DFT results

1. Ta₂Ti₃Ir (R3̄m): r²SCAN average DOS within approximately ±0.2 eV of the Fermi level 0.804 states/eV per atom
2. Ti5Pd (Cmmm), +3% uniaxial strain along [100]: r²SCAN average DOS within approximately ±0.2 eV of the Fermi level 1.348 states/eV per atom, energy relative to the unstrained structure 4.450 meV per atom, uniaxial stress (tension positive) 2.263 GPa
3. V₂MoRu (Fm3̄m): WC average DOS within approximately ±0.2 eV of the Fermi level 0.529 states/eV per atom
4. VP2 (C2/m), +0.8% uniaxial strain along [001]: PBEsol average DOS within approximately ±0.2 eV of the Fermi level 0.186 states/eV per atom, energy relative to the unstrained structure 0.890 meV per atom, uniaxial stress (tension positive) 2.579 GPa
5. IrRh (P-6m2): r²SCAN average DOS within approximately ±0.2 eV of the Fermi level 1.384 states/eV per atom, average electron speed at the Fermi level 4.381 10⁵ m/s, direction-averaged Drude plasma frequency 8.279 eV, free-carrier plasma energy in the ab plane 7.969 eV, Drude plasma energy ħω_p along the c axis 8.865 eV, bulk resistivity × MFP, directional mean 4.063 10⁻¹⁶ Ω m²
6. SrAu₂Al₂ (I4/mmm): HSE06 average DOS within approximately ±0.2 eV of the Fermi level 0.426 states/eV per atom
7. BaCu₃O₄ (Cmmm), +1.5% uniaxial strain along [001]: PBEsol average DOS within approximately ±0.2 eV of the Fermi level 0.331 states/eV per atom, spin polarisation of the electronic states near the Fermi level 1.85 %, largest single-site spin moment (m_max) 0.195 μ_B, energy relative to the unstrained structure 0.579 meV per atom, uniaxial stress (tension positive) 0.872 GPa
8. ZrWS4 (Cm): rVV10 average DOS within approximately ±0.2 eV of the Fermi level 0.621 states/eV per atom, polycrystalline shear modulus in the Voigt-Reuss-Hill approximation 24.45 GPa, Hill-averaged Young's modulus 62.91 GPa, Poisson's ratio (Voigt–Reuss–Hill average) 0.286